compound	symmetry	case	measured	theory	remark	result
AgBaSi	Immm	(100) facet, thickness t = 8.9 Å	-	DFT-PBEsol	doubtful	average DOS within approximately ±0.2 eV of the Fermi level 0.698 states/eV per atom
As2NNi2Sr2	C2/m	(010) facet, thickness t = 4.0 Å	-	r²SCAN+rVV10	-	average DOS within approximately ±0.2 eV of the Fermi level 0.559 states/eV per atom
PtNi2Ga	I-4m2	(100) surface, 7.5 Å film	-	HISS	-	work function 4.88 eV
BaCu2In	P63/mmc	(10-10) facet, thickness t = 3.9 Å	-	DFT-PBEsol	doubtful	average DOS within approximately ±0.2 eV of the Fermi level 0.706 states/eV per atom
GeMo5Nb6	Immm	(001) facet, thickness t = 20.3 Å	-	DFT-PBEsol	-	computed band-gap energy 0.00 eV
alpha-Cr	-	substitutional Pb dopant (Pb_Cr), substituted fraction x = 1/32	-	MVS	-	average DOS within approximately ±0.4 eV of the Fermi level 0.725 states/eV per atom
Ag2SrZn	R3m	(11-20) facet, thickness t = 9.1 Å	-	DFT (r2SCAN)	-	work function 3.43 eV
Cu5Ni2Pt	Pbam	Ag on the Pt site (Ag_Pt), substituted fraction x = 1/4	-	hybrid DFT (HSE06)	-	average DOS within approximately ±0.4 eV of the Fermi level 0.355 states/eV per atom
Co4Ga3Hf2	C2/m	(001) facet, thickness t = 7.8 Å	-	DFT (r2SCAN)	doubtful	avg. NN distance rNN 2.491 Å; extent of the slab's atomic coordinates along the surface normal 6.447 Å; shortest interatomic distance 2.430 Å
Al2LaSc	Fm-3m	Y on the Sc site (Y_Sc), substituted fraction x = 1/8	-	r²SCAN+rVV10	-	average DOS within approximately ±0.4 eV of the Fermi level 0.439 states/eV per atom
Au3Cu	Pm-3m	(311) facet, thickness t = 7.2 Å	bulk Au3Cu (ordered L1_2, Pm-3m): band gap = 0 eV (metallic, no gap)	mTASK	-	computed band-gap energy 0.00 eV
Ir5Ta4	I4/mmm	Cu on the Ir site (Cu_Ir) (next to 6 Ir and 6 Ta), substituted fraction x = 1/15	-	optPBE-vdW	-	average DOS within approximately ±0.4 eV of the Fermi level 0.685 states/eV per atom
Cd4SSe4Zn	P1	-	-	PET-OMat-S (machine-learned potential)	-	bulk modulus 48 GPa
AlMn2Si	P4/mmm	neutral Al vacancy defect (Vac_Al), 32-atom host supercell, chemical potentials taken from the elemental phases	-	r²SCAN+rVV10	doubtful: it includes the strain energy of another functional's geometry	defect formation energy 0.85 eV
Bi4GeTe7	P-3m1	Si on the Te site (Si_Te) (site 2 of 4), substituted fraction x = 1/21	-	DFT (LDA)	doubtful: it includes the strain energy of another functional's geometry	substitution energy E_sub 2.12 eV
chalcopyrite CuAlS2	I-42d	-	band gap = 3.5 eV (chalcopyrite, 298 K)	CAM-B3LYP	-	computed maximum bandgap in the neighbourhood of the Fermi energy 6.152 eV; computed electronic gap between occupied and empty levels 6.152 eV